Calculations on an O atom (bonded to 2 Ga and 1 Zn; 3.82 Å from the defect) at interstitial H (charge -1; as a hydroxyl; nearest metals Ga at 2.3 Å, Ga at 2.5 Å, Ga at 2.6 Å, Zn at 2.7 Å and Ga at 2.9 Å) in amorphous Ga-Zn oxide (Ga:Zn = 5:1) with HSE06 on r2SCAN geometries (remark: such values missed their lab check; a learned potential made the glass; metals trap two of the electrons) yield a quadrupole coupling C_Q of ¹⁷O of 5.16 MHz.

Calculations on an O atom (neighbours Ga at 1.81 Å (which has 4 O), Ga at 1.87 Å (4 O), Zn at 1.92 Å (4 O); 2.65 Å from the defect) at an O vacancy (charge 0; the missing O was bonded to 1 In, 2 Ga and 1 Zn; nearest metals In at 1.6 Å, Ga at 1.7 Å, Ga at 2.3 Å, Zn at 2.8 Å and Ga at 3.4 Å) in amorphous In-Ga-Zn oxide (In:Ga:Zn = 2:3:1) with HSE06 on r2SCAN geometries (remark: such values missed their lab check; a learned potential made the glass) yield a quadrupole coupling C_Q of ¹⁷O of 5.41 MHz and a field-gradient asymmetry η of 0.76.

With HSE06 on r2SCAN geometries, we obtain for an O atom (bonded to 1 In, 1 Ga and 1 Zn; 3.36 Å from the defect) at an O vacancy with one H 4.3 Å away (charge +1; as H on metal; the missing O was bonded to 3 Ga and 1 Zn; the metals nearest to the vacant site are Ga at 2.1 Å, Zn at 2.2 Å, Ga at 2.4 Å, Ga at 2.5 Å and Ga at 3.1 Å) in amorphous InGaZnO4 of low density (5.53 g/cm³) (remark: such values missed their lab check; a learned potential made the glass; the structure isn't a minimum in HSE06) a quadrupole coupling C_Q of ¹⁷O of 4.25 MHz.

With LAK on r2SCAN geometries, we obtain for an O atom (bonded to 2 In and 1 Zn at 1.93 to 2.14 Å) in amorphous In-Zn oxide (In:Zn = 2:1) (defect-free, quenched sample 3) (remark: such values missed their lab check; a learned potential made the glass) a quadrupole coupling C_Q of ¹⁷O of 4.59 MHz.

With LAK on r2SCAN geometries, we obtain for an O atom (bonded to 3 In and 1 Ga; 2.60 Å from the defect) at an O vacancy holding two H (charge +2; as one H on metal and a hydroxyl; the missing O was bonded to 2 In and 2 Ga; nearest metals Ga at 1.9 Å, In at 2.2 Å, In at 2.3 Å, Ga at 3.3 Å and Ga at 3.5 Å) in a-InGaO (In:Ga = 2:1) (remark: such values missed their lab check; a learned potential made the glass) a quadrupole coupling C_Q of ¹⁷O of -2.63 MHz.

With HSE06 on r2SCAN geometries, we obtain for an O atom (bonded to 1 In, 1 Ga and 1 Zn; 2.37 Å from the defect) at an O vacancy (charge 0; the missing O was bonded to 1 In and 2 Ga; nearest metals In at 1.4 Å, Ga at 1.8 Å, Ga at 2.3 Å, In at 3.5 Å and In at 3.5 Å) in amorphous indium gallium zinc oxide with an atomic ratio of In:Ga:Zn = 3:1:1 (remark: such values missed their lab check; a learned potential made the glass; it may ionize in a larger cell; the sign means little, as η is near 1) a quadrupole coupling C_Q of ¹⁷O of 3.26 MHz.

With LAK on r2SCAN geometries, we obtain for an O atom (bonded to 1 In, 1 Ga and 1 Zn; 2.90 Å from the defect) at interstitial H (charge -1; as H on metal; nearest metals Ga at 1.6 Å, Zn at 2.6 Å, Ga at 2.8 Å, Zn at 2.9 Å and In at 3.0 Å) in amorphous indium gallium zinc oxide with an atomic ratio of In:Ga:Zn = 1:2:1 (remark: such values missed their lab check; a learned potential made the glass; usually not the lowest form at this charge; includes a lasting rearrangement of the glass) a quadrupole coupling C_Q of ¹⁷O of 3.02 MHz.

With r2SCAN with semicore states, we obtain for an O atom (bonded to 3 In and 1 Zn at 1.94 to 2.29 Å) in amorphous indium gallium zinc oxide with an atomic ratio of In:Ga:Zn = 2:1:3 (quenched, defect-free, sample ID 6) (remark: such values missed their lab check; a learned potential made the glass) a quadrupole coupling C_Q of ¹⁷O of 3.43 MHz.

With LAK on r2SCAN geometries, we obtain for an O atom (bonded to 4 Zn at 1.91 to 2.03 Å) in a-GaZnO (Ga:Zn = 1:2) (quenched, defect-free, sample ID 7) (remark: such values missed their lab check; a learned potential made the glass) a quadrupole coupling C_Q of ¹⁷O of -2.22 MHz.

Calculations on an O atom (bonded to 1 In, 1 Ga and 1 Zn; 3.37 Å from the defect) at interstitial H (charge +1; as a hydroxyl; nearest metals Zn at 2.3 Å, Zn at 2.4 Å, Zn at 2.8 Å, Zn at 2.9 Å and In at 2.9 Å) in amorphous indium gallium zinc oxide with an atomic ratio of In:Ga:Zn = 1:3:6 with r²SCAN (remark: such values missed their lab check; a learned potential made the glass) yield a quadrupole coupling C_Q of ¹⁷O of 3.40 MHz and a field-gradient asymmetry η of 0.47.

With LAK on r2SCAN geometries, we obtain for an O atom (bonded to 2 In and 1 Ga; 2.92 Å from the defect) at an O vacancy with one H 3.3 Å away (charge -1; as H on metal; the missing O was bonded to 3 In and 1 Zn; the metals nearest to the vacant site are In at 1.7 Å, In at 2.1 Å, In at 2.5 Å, In at 2.7 Å and Zn at 3.7 Å) in amorphous indium gallium zinc oxide with an atomic ratio of In:Ga:Zn = 3:1:2 (remark: such values missed their lab check; a learned potential made the glass; it may ionize in a larger cell; metals trap two of the electrons, and in HSE06 such forms are almost never as stable as charge +1) a quadrupole coupling C_Q of ¹⁷O of 4.72 MHz.

With r²SCAN, we obtain for an O atom (bonded to 2 In and 2 Zn; 3.13 Å from the defect) at interstitial H (charge -1; as a hydroxyl; nearest metals In at 2.5 Å, In at 2.7 Å, In at 2.8 Å, In at 2.8 Å and In at 3.1 Å) in a-InZnO (In:Zn = 1:1) (remark: such values missed their lab check; a learned potential made the glass; it may ionize in a larger cell; metals trap two of the electrons, and in HSE06 such forms are almost never as stable as charge +1) a quadrupole coupling C_Q of ¹⁷O of 2.10 MHz and a field-gradient asymmetry η of 0.35.

Calculations on an O atom (of a hydroxyl; neighbours In at 2.24 Å (which has 6 O), In at 2.28 Å (5 O), In at 2.33 Å (6 O); H at 1.004 Å; 1.0 Å from the defect) at interstitial H (charge +1; as a hydroxyl; nearest metals In at 2.6 Å, In at 2.6 Å, In at 2.6 Å, In at 2.8 Å and In at 3.2 Å) in amorphous In-Ga oxide (In:Ga = 3:1) with r²SCAN (remark: such values missed their lab check; a learned potential made the glass; includes a lasting rearrangement of the glass) yield a quadrupole coupling C_Q of ¹⁷O of -3.73 MHz and a field-gradient asymmetry η of 0.52.

Calculations on an O atom (bonded to 3 Ga; 3.90 Å from the defect) at an O vacancy holding one H (charge -1; as H on metal; the missing O was bonded to 3 Ga; nearest metals Ga at 1.6 Å, Ga at 2.1 Å, Ga at 2.9 Å, In at 3.1 Å and In at 3.4 Å) in a-InGaO (In:Ga = 1:2) with HSE06 on r2SCAN geometries (remark: such values missed their lab check; a learned potential made the glass; metals trap two of the electrons, and in HSE06 such forms are almost never as stable as charge +1; includes a lasting rearrangement of the glass) yield a quadrupole coupling C_Q of ¹⁷O of 5.66 MHz.

With r²SCAN, we obtain for an O atom (bonded to 4 Ga; 3.53 Å from the defect) at an O vacancy holding one H (charge +1; as H on metal; the missing O was bonded to 3 Ga; nearest metals Ga at 1.9 Å, Ga at 2.1 Å, Ga at 2.1 Å, Ga at 3.0 Å and Ga at 3.2 Å) in a-Ga2O3 (remark: such values missed their lab check; a learned potential made the glass; the sign means little, as η is near 1) a quadrupole coupling C_Q of ¹⁷O of 2.21 MHz and a field-gradient asymmetry η of 0.99.

Calculations on an O atom (bonded to 3 In and 2 Zn; 3.06 Å from the defect) at an O vacancy holding one H (charge -1; as H on metal; the missing O was bonded to 1 In and 3 Zn; nearest metals Zn at 1.9 Å, Zn at 2.1 Å, Zn at 2.1 Å, In at 2.2 Å and Zn at 3.1 Å) in amorphous In-Zn oxide (In:Zn = 1:3) with r²SCAN (remark: such values missed their lab check; a learned potential made the glass; it may ionize in a larger cell; metals trap two of the electrons, and in HSE06 such forms are almost never as stable as charge +1) yield a quadrupole coupling C_Q of ¹⁷O of 1.77 MHz and a field-gradient asymmetry η of 0.22.